First-principles data

formula & case & functional & remark & Bader partial charge q of the O reaction center in the transition state [e] & Bader partial charge q of the H reaction center in the transition state [e] & Bader partial charge q of the Al reaction center in the transition state [e] & Bader partial charge q of the C reaction center in the transition state [e] \\
\hline
hydroxylated α-cristobalite SiO$_2$(101) (single silanols, 4.9 OH/nm²) & reaction O-H* + O-AlMe(OiPr)* → (O)2Al(OiPr)* + CH4 (later ligand exchange; following O-H* + AlMe2(OiPr) → O-AlMe(OiPr)* + CH4; the grafted Al is bonded to one O and one OH of the surface), in-plane supercell area of 1.63 nm² & r2SCAN+rVV10 & charges from the smooth valence density & -1.54 & 0.53 & 2.45 & -0.67 \\